Calculated properties

At the HSE06 level, CuAg7 (I4/mmm) shows an electronic DOS in a window of about ±0.4 eV centered on the Fermi energy of 0.239 states/eV per atom.
At the HSE06 level, PtCu6 (I4/mmm) (remark: doubtful: it includes the strain energy of another functional's geometry) shows a heat of formation of -0.1 eV/atom.
According to PBEsol, PtPd7Ru (Imm2) (remark: doubtful) has a magnetic moment per atom of 0.4 μ_B/atom.
At the HSE06 level, the (100) Au3Pt surface (I4/mmm) (8.2 Å thick layer) shows a work function of 5.2 eV.
At the HISS level, the (001) PtCo5Mn6 surface (Immm) (6.1 Å thick layer) shows a work function of 4.1 eV.
At the LDA level, Au2CuAgGe8P8 (P2) shows an electronic DOS in a window of about ±0.4 eV centered on the Fermi energy of 0.328 states/eV per atom.
At the optB86b-vdW level, the (110) surface of La3Ru2Cu4 (C2/m) (7.8 Å film) shows an electronic DOS in a window of about ±0.2 eV centered on the Fermi energy of 0.469 states/eV per atom.
According to HSE06, the (100) surface of In2AlAs2Sb (I-4m2) (10.8 Å film) has a calculated minimum direct energy gap of 1.204 eV.
According to MS1, Sr6N2OF3 (C2/m) (remark: doubtful: it includes the strain energy of another functional's geometry) has a heat of formation of -2.1 eV/atom.
At the PBEsol level, Cd substituting for Au in Sr2AuGe3 (Fmmm) (1 in 4) shows an energy of substitution of 1.1 eV.
According to LDA, the (101) surface of MoCr8 (I4/mmm) (5.4 Å film) has an electronic DOS in a window of about ±0.2 eV centered on the Fermi energy of 1.417 states/eV per atom.
At the r²SCAN+rVV10 level, a neutral Ti_Ir center (14-fold site) in Al2PdIr2FeTi2 (P-4m2) (32-atom cell, chemical potentials of the pure elements) (remark: doubtful: it includes the strain energy of another functional's geometry) shows an energy of formation of 1.8 eV.